First-principles data

Within PBEsol ΔSCF on r2SCAN+rVV10 geometries, a surface W atom (bonded to 10 W, and to O of the adsorbate; 0.1 Å above the adsorbate-free surface's top heavy atom) beside intact adsorbed MeSO3H on adsorbate-free W (110) facet (at a coverage of 0.88/nm²) (remark: its lab check passed, but had no case like this; at best metastable, as a reacted form is lower) is found to have a core-level W 4f7/2 binding energy (from the Fermi level, calibrated to one measured line) of 31.50 eV and a core-level W 4f7/2 binding-energy shift (relative to the substrate's own line) of 0.11 eV.